compound  space group  system  method  remark  result
interstitial O near the interface of amorphous Al2O3 on bixbyite In2O3(001)  -  0.4 Å into the amorphous Al2O3 from interface 2, bonded to 2 Al + 1 In at charge +2, bonded to 4 Al at charge -2  r²SCAN  one site in one model; the defect moves or rebonds away from this site; its depth differs with its charge; the same calculation in HSE06 missed its lab check  0/-2 transition level above the VBM of bixbyite In$_{2}$O$_{3}$ 1.64 eV
quartz (SiO$_{2}$)  No. 154  pair made of substitutional Zr on the Si site and substitutional C on the O site, charge +1, spin 1/2, about C1 symmetry, nucleus: Si with 3 O at 1.60 to 1.72 Å and 1 C at 1.82 Å, 1.82 Å from the atom with the most spin  PBEsol on HSE06 geometries  a lower, rearranged state exists; the isotropic part lacks core polarization  isotropic ²⁹Si hyperfine parameter A$_{iso}$ 17.3 MHz; ²⁹Si anisotropic hyperfine parameter b (with A∥ = a + 2b) -3.34 MHz
clean (110) face of GaSb  -  reaction P (adatom) + Sb (top layer) → P (top layer) + Sb (adatom) (incorporation of an adatom), 1.58 nm² surface cell  r2SCAN+rVV10  not checked against measurements; includes a rearrangement of the surface  energy of incorporation, negative when favorable -0.41 eV
amorphous InGaZnO$_{4}$ cooled from the melt at 3 K/ps  -  O atom (bonded to 2 In, 1 Ga and 1 Zn; 2.73 Å from the defect) at interstitial H (charge +1; as a hydroxyl; nearest metals Zn at 2.3 Å, Zn at 2.4 Å, Zn at 2.5 Å, Ga at 2.6 Å and In at 2.9 Å)  HSE06 on r2SCAN geometries  such values missed their lab check; a learned potential made the glass; includes a lasting rearrangement of the glass  NQCC C_Q for ¹⁷O 3.28 MHz
gaseous ZnCp2  -  name: bis(cyclopentadienyl)zinc  G0W0@ωB97X-D3(BJ)//ωB97X-D3(BJ)  not checked against measurements  binding energy of occupied level 14 counted down from the HOMO, degenerate levels counted once 17.5 eV; binding energy of occupied level 15 counted down from the HOMO, degenerate levels counted once 17.6 eV; binding energy of occupied level 16 counted down from the HOMO, degenerate levels counted once 17.9 eV; binding energy of occupied level 17 counted down from the HOMO, degenerate levels counted once 18.1 eV; binding energy of occupied level 18 counted down from the HOMO, degenerate levels counted once 21.9 eV; binding energy of occupied level 19 counted down from the HOMO, degenerate levels counted once 22.6 eV
Ge-alloyed BaZrO$_{3}$ perovskite with 1 Ge on the Zr sublattice per 8 formula units  -  stress-free, space group Pm-3m  r2SCAN+rVV10  not checked against measurements; its symmetry isn't settled  effective coordination number (ECoN) of Zr 5.9; maximum displacement d$_{max}$ of Zr from its ideal site 0.00 Å; mean Ge–X distance (X = bonded atom) 1.979 Å; minimum first-shell bond length R$_{min}$ of Ge 1.979 Å; effective coordination number (ECoN) of Ge 6; maximum displacement d$_{max}$ of Ge from its ideal site 0.00 Å
(0001)-oriented β-Si$_{3}$N$_{4}$ capped with F and NH at respective areal densities of 6.0 and 6.0 per nm²  -  etch step (*N)SiF3 + HF(g) + NH3(g) → *NH + NH3(g) + SiF4(g) (HF breaking the last Si-N back bond, with NH3 as the proton's relay; once the site has reacted with 2 HF), 1.50 nm² surface cell  transition-state theory on HSE06-D3(BJ)//r2SCAN+rVV10 with a CCSD(T) cluster correction  r2SCAN+rVV10 missed its lab check on barriers; this method's largest rise lies between other states  lg k, k in s⁻¹, from an intermediate at 25 °C -4.8; lg k, k in s⁻¹, from an intermediate at 250 °C 2.8; lg k, k in s⁻¹, from an intermediate at 600 °C 6.9
C  Fd-3m  Be on C's site, charge +1, 3 unpaired electrons, no free-carrier scattering, 1e20 defects/cm³  HSE06 (partly with r2SCAN force constants) + T-matrix and Boltzmann transport  the same calculation in r2SCAN missed its lab check on dopants that give free carriers; leaves out scattering by the defect's spin or reorientation; from a small supercell, whose images affect the defect strongly  lattice thermal conductivity (T = 300 K, boundary mean free path Λ$_{b}$ = 20 nm) 64.8 W/m-K; lattice thermal conductivity (T = 300 K, boundary mean free path Λ$_{b}$ = 100 nm) 185 W/m-K; lattice thermal conductivity (T = 300 K, boundary mean free path Λ$_{b}$ = 1000 nm) 451 W/m-K
Sc-doped monoclinic HfO$_{2}$ (P21/c) with Sc on 12.5% of cation sites and charge-compensating vacancies on 3.12% of O sites  -  0% biaxial strain relative to the polar phase's (001) plane, lowest-energy orientation for this phase, one Hf$_{28}$Sc$_{4}$O$_{62}$ SQS cell  LDA  not checked against measurements  relative energy (polar Pca2_1 film = 0) -38.2 meV per formula unit
GaP  -  pair made of substitutional O on the P site and substitutional Cd on the Ga site, charge -1, spin 1/2, about C3v symmetry, nucleus: P with 4 Ga at 2.36 to 2.38 Å, 6.08 Å from the atom with the most spin, mean of 6 alike  PBEsol on HSE06 geometries  this charge is never the stable one; probably depends on the cell's size  Voronoi spin population of the atom 0.010 electrons
Co(0001) surface, no adsorbates or surface termination groups  -  reaction NMe2* + H* → HNMe2 (ligand's removal by adsorbed hydrogen; following HNMe2 → NMe2* + H*), 0.84 nm² surface cell  RPBE//r2SCAN+rVV10  not checked against measurements  activation energy barrier (E$_{a}$) 1.08 eV; reverse activation energy from the adsorbed products 1.43 eV; E$_{a}$,overall incl. desorption (largest energy increase from any state to a later one) 1.08 eV
hydroxylated rutile SnO2(110), with 4.7 terminal OH and 4.7 bridging OH per nm²  -  ordered monolayer of the aminosilane C8H21NSi (O-H* + R-SiMe2(NMe2) → O-SiMe2R* + HNMe2, R = butyl), 2-molecule cell, 3.11 molecules/nm²  rev-vdW-DF2  this kind of calculation missed its lab check; sensitive to the slab's thickness  monolayer thickness (top atom of the uncoated surface to top atom of the molecules, excluding H) 6.2 Å
SiCl3I adsorbed on Co/Si-terminated CoSi2(110)  -  -  rev-vdW-DF2  -  smallest bond length between I of the adsorbate and Co of the surface 2.68 Å; d(Cl–Si) in the adsorbate 2.04 Å; d(Si–I) in the adsorbate 2.49 Å
bare β-Ga2O3(010)  -  surface Ga atom (bonded to 3 O, and to O of the adsorbate; 0.1 Å below the adsorbate-free surface's top heavy atom) beside intact adsorbed EtOH, coverage 0.73 per nm²  r2SCAN ΔSCF on r2SCAN+rVV10 geometries  its lab check passed, but had no case like this; the surface is metastable, as it has a lower form; its calibration, in a metal, may not carry over  BE(Ga 2p3/2) relative to E$_{vac}$ of the surface prior to adsorption (single-line experimental calibration) 1122.95 eV
Si2N2O  Cmc21  vanadium (V, which isn't a vacancy) on Si's site, net spin 2 μB at charge -1 and 3 μB at charge -2  HSE06  -  ε(−/2−) − E$_{v}$ 6.24 eV; E$_{c}$ − ε(−/2−) 0.35 eV
Si(100)-(2×1), with one H on each dimer atom  -  band of the bend of CH bonded to two C and Ru (mixed with the C-C stretch of CH bonded to two C and Ru; the 3rd highest in wavenumber of 5 such; 3 modes per cell) at the reacting site after the step Si-H* + Ru(EtCp)(dmpd) → Si-Ru(EtCp)* + Hdmpd (dmpd = 2,4-dimethylpentadienyl), 1.2 nm² cell  PBEsol  not checked against measurements; the product may have lower forms; rough, from few k-points  IR band intensity per simulation cell (sum over both field directions parallel to the surface) 44 km/mol